Computed values

Hf$_2$S (P6$_3$/mmc, No. 194) / HSE12 (remark: doubtful) / near-Fermi-level density of states (DOS, window half-width ≈ 0.2 eV) 0.290 states/eV per atom
HfNb$_2$P$_6$Sc$_3$ (C2/m, No. 12) / DFT (PBEsol) / atomic volume 17.0 Å³/atom
H$_2$S$_3$SeY$_2$ (Pm, No. 6), +1.5% axial strain along [010] at fixed cross-section / HSE06+D3(BJ) (remark: without LO-TO splitting) / maximum zone-center phonon frequency (no LO-TO splitting) 2669 cm-1
SnCdS2 (P3m1), on the lattice of SnHgS2 / r2SCAN meta-GGA (remark: without LO-TO splitting) / maximum zone-center phonon frequency (no LO-TO splitting) 338 cm-1
SnBiF5 (C2/c) / DFT (PBEsol) (remark: without LO-TO splitting) / maximum zone-center phonon frequency (no LO-TO splitting) 485 cm-1
Ir$_2$Nb$_3$Ti$_3$ (R32, No. 155) / MACE-MPA-0 (machine-learned potential) / formation energy -0.49 eV atom⁻¹
Al$_3$As$_2$BP$_2$ (Fmm2, No. 42) / HSE06 hybrid DFT / average distance between Al and its 4 nearest neighbours 2.411 Å
PtV$_2$ (Fmmm, No. 69) / HSE06 hybrid DFT / lowest Γ-point phonon frequency excluding acoustic modes (imaginary reported as negative) 128.8 cm-1
GeSi3 (P-4m2), at 6 GPa / WC / calculated bandgap energy 0.22 eV
Heusler Pd$_2$SnTi / BEEF-vdW (remark: without LO-TO splitting) / maximum zone-center phonon frequency (no LO-TO splitting) 168 cm-1
MgScCu2 (P63/mmc) / optB88-vdW / near-Fermi-level density of states (DOS, window half-width ≈ 0.2 eV) 0.763 states/eV per atom
HfS2 (Pbca) / DFT (PBEsol) / formation energy -1.52 eV atom⁻¹
Pt$_3$S$_6$Se$_2$ (P1, No. 1) / MACE-MPA-0 (machine-learned potential) / bulk modulus K 67 GPa
Mo3Si4Ge2 (C2) / DFT (PBEsol) / atomic volume 13.8 Å³/atom
HgS$_3$Te$_2$Zn$_4$ (Imm2, No. 44) / DFT (PBEsol) / lowest Γ-point phonon frequency excluding acoustic modes (imaginary reported as negative) 20.28 cm-1
Ba2Au (Fm-3m) / SevenNet-0 (machine-learned potential) / polycrystalline shear modulus in the Voigt-Reuss-Hill approximation 4.54 GPa / Young's modulus (Voigt–Reuss–Hill average) 12.39 GPa / elastic stiffness coefficient c$_{11}$ 31.53 GPa / elastic stiffness coefficient c$_{12}$ 7.17 GPa / elastic stiffness coefficient c$_{44}$ 2.00 GPa / Poisson's ratio from the Hill-averaged bulk and shear moduli 0.365